{"formula": "free-standing Hf0.5Zr0.5O2 slab (parent phase: polar orthorhombic Pca21, orientation: (101), cation layers: 8)", "case": "P ∥ c, alternating Hf/Zr planes, 1×2 cell, 1 adsorbed F⁻ (+ face) and 1 O → F (− face) per 74 Å²", "xc": "r2SCAN+rVV10", "remark": "not checked against measurements", "mean bond length of F bound to 1 cation (at the polarization's positive face) [Å]": 1.92, "mean Bader charge of F bound to 1 cation (at the polarization's positive face) [e]": -0.71, "average metal–oxygen bond distance for O bonded to 2 cations at the positively poled surface [Å]": 1.99, "average Bader charge of O_2c on the P+ surface [e]": -1.23, "average metal–oxygen bond distance for O bonded to 3 cations at the positively poled surface [Å]": 2.12, "average Bader charge of O_3c on the P+ surface [e]": -1.31}
{"formula": "a free-standing (111) film of 5 cation layers cut from polar orthorhombic (Pca21) HfO2", "case": "polar axis c, with 4 × (O replaced by 2 F) on each face per 45 Å² cell", "xc": "r2SCAN+rVV10", "remark": "not checked against measurements", "mean bond length of F bound to 1 cation (at the polarization's positive face) [Å]": 1.88, "mean Bader charge of F bound to 1 cation (at the polarization's positive face) [e]": -0.65, "average metal–fluorine bond distance for F bonded to 2 cations at the positively poled surface [Å]": 2.14, "average Bader charge of F_2c on the P+ surface [e]": -0.74, "average metal–fluorine bond distance for F bonded to 3 cations at the positively poled surface [Å]": 2.25, "average Bader charge of F_3c on the P+ surface [e]": -0.79}